Relaxed structures from a DFT study of the etch step SF4(g) → 2 F (each on 1 In) + SF2 (on 1 As) (SF4 breaking its S-F bond) on bare InAs(110)

They can include metastable forms and reference structures, such as a clean host or a free molecule. Learned potentials proposed many of the starting structures, and made any amorphous part.

A slab (As30F4In30S), relaxed in r2SCAN+rVV10 with the first 24 atoms held:
65
Lattice="12.9027 0 0 0 12.1648 0 0 0 25" pbc="T T F"
As 2.15 1.718 6.001
As 6.451 1.719 6
As 10.752 1.718 6.001
As 2.151 7.801 6
As 6.451 7.801 6
As 10.752 7.801 6
In 0 0.429 6.724
In 4.301 0.43 6.723
In 8.601 0.43 6.723
In 0 6.512 6.723
In 4.301 6.512 6.723
In 8.602 6.512 6.723
In 2.15 3.001 8.326
In 6.451 3 8.326
In 10.753 3.001 8.326
In 2.151 9.083 8.326
In 6.451 9.083 8.326
In 10.752 9.083 8.326
As 0 4.536 8.421
As 4.301 4.535 8.42
As 8.602 4.535 8.42
As 0 10.617 8.421
As 4.301 10.618 8.421
As 8.602 10.618 8.421
In 4.301 0.014 10.553
As 2.142 1.549 10.561
As 6.46 1.55 10.561
As 10.752 1.553 10.569
In 4.302 6.078 10.556
In 8.603 6.075 10.565
In 12.901 6.075 10.567
As 2.149 7.624 10.559
As 6.454 7.625 10.56
As 10.752 7.629 10.565
In 8.605 12.16 10.569
In 12.9 12.159 10.569
As 0.015 4.532 12.712
As 4.301 4.482 12.664
As 8.587 4.531 12.71
As 0.003 10.625 12.722
As 8.599 10.625 12.722
As 4.301 10.656 12.68
In 2.15 2.953 12.828
In 6.452 2.954 12.829
In 10.753 3.009 12.809
In 2.174 9.118 12.761
In 6.428 9.118 12.764
In 10.752 9.099 12.787
In 4.3 6.444 14.34
In 0.01 0.44 14.428
In 8.591 0.44 14.429
In 8.635 6.505 14.403
In 12.867 6.507 14.404
In 4.301 0.286 14.589
As 2.159 1.707 15.149
As 6.442 1.708 15.149
As 10.752 1.722 15.129
As 2.173 7.77 15.059
As 6.428 7.769 15.061
As 10.751 7.834 15.138
F 4.305 10.921 16.196
S 4.301 9.129 16.929
F 4.298 7.723 17.718
F 3.145 9.671 17.838
F 5.455 9.667 17.842

A slab (As30F4In30S), relaxed in r2SCAN+rVV10 with the first 24 atoms held:
65
Lattice="12.9027 0 0 0 12.1648 0 0 0 25" pbc="T T F"
As 2.15 1.718 6.001
As 6.451 1.719 6
As 10.752 1.718 6.001
As 2.151 7.801 6
As 6.451 7.801 6
As 10.752 7.801 6
In 0 0.429 6.724
In 4.301 0.43 6.723
In 8.601 0.43 6.723
In 0 6.512 6.723
In 4.301 6.512 6.723
In 8.602 6.512 6.723
In 2.15 3.001 8.326
In 6.451 3 8.326
In 10.753 3.001 8.326
In 2.151 9.083 8.326
In 6.451 9.083 8.326
In 10.752 9.083 8.326
As 0 4.536 8.421
As 4.301 4.535 8.42
As 8.602 4.535 8.42
As 0 10.617 8.421
As 4.301 10.618 8.421
As 8.602 10.618 8.421
In 4.312 0.023 10.546
As 2.145 7.592 10.528
In 0.004 0.003 10.569
In 8.605 0.001 10.567
As 2.152 1.561 10.567
As 6.463 1.562 10.569
As 10.756 1.556 10.569
In 4.315 6.065 10.568
In 8.593 6.059 10.576
In 12.883 6.068 10.567
As 6.455 7.624 10.563
As 10.74 7.624 10.565
As 0.013 4.532 12.717
As 4.303 4.517 12.715
As 8.574 4.514 12.724
In 2.183 9.122 12.675
As 0.006 10.624 12.722
As 4.314 10.644 12.651
As 8.603 10.626 12.714
In 2.157 2.963 12.842
In 10.744 3.007 12.812
In 6.444 9.104 12.779
In 10.753 9.098 12.785
In 6.429 2.937 12.861
In 8.567 0.424 14.438
In 12.885 0.448 14.423
In 4.438 6.495 14.39
In 8.614 6.511 14.392
In 12.833 6.514 14.397
In 4.256 0.211 14.615
As 2.196 7.737 14.948
As 2.142 1.698 15.145
As 10.727 1.717 15.131
As 10.739 7.838 15.138
As 6.501 7.853 15.138
As 6.398 1.652 15.172
F 3.974 10.723 16.05
S 2.15 10.07 16.517
F 0.713 9.569 17.051
F 2.932 9.197 17.547
F 2.104 11.307 17.55

A slab (As30F4In30S), relaxed in r2SCAN+rVV10 with the first 24 atoms held:
65
Lattice="12.9027 0 0 0 12.1648 0 0 0 25" pbc="T T F"
As 2.15 1.718 6.001
As 6.451 1.719 6
As 10.752 1.718 6.001
As 2.151 7.801 6
As 6.451 7.801 6
As 10.752 7.801 6
In 0 0.429 6.724
In 4.301 0.43 6.723
In 8.601 0.43 6.723
In 0 6.512 6.723
In 4.301 6.512 6.723
In 8.602 6.512 6.723
In 2.15 3.001 8.326
In 6.451 3 8.326
In 10.753 3.001 8.326
In 2.151 9.083 8.326
In 6.451 9.083 8.326
In 10.752 9.083 8.326
As 0 4.536 8.421
As 4.301 4.535 8.42
As 8.602 4.535 8.42
As 0 10.617 8.421
As 4.301 10.618 8.421
As 8.602 10.618 8.421
As 6.45 1.55 10.567
As 10.752 1.547 10.564
As 2.151 1.55 10.566
In 4.3 6.084 10.561
In 8.609 6.079 10.561
In 12.895 6.079 10.562
As 2.143 7.624 10.557
As 6.458 7.624 10.558
As 10.752 7.637 10.563
In 0.001 12.162 10.566
In 4.3 12.163 10.562
In 8.601 12.162 10.566
As 8.607 4.541 12.707
As 12.898 4.54 12.707
As 4.298 4.554 12.712
As 0.001 10.622 12.713
As 4.3 10.569 12.66
As 8.6 10.62 12.711
In 2.153 3.019 12.792
In 6.447 3.026 12.787
In 10.752 3.001 12.799
In 2.138 9.066 12.796
In 6.462 9.067 12.797
In 10.753 9.088 12.801
In 4.296 0.296 14.421
In -0.001 0.429 14.419
In 8.61 0.425 14.418
In 4.3 6.529 14.414
In 8.604 6.517 14.405
In 12.9 6.515 14.404
As 2.174 1.703 15.081
As 6.43 1.696 15.068
As 10.754 1.725 15.133
As 2.143 7.808 15.134
As 6.458 7.808 15.134
As 10.752 7.806 15.127
F 4.323 11.605 16.59
S 4.392 1.022 17.559
F 5.597 0.371 18.303
F 3.264 0.394 18.437
F 4.463 2.31 18.539
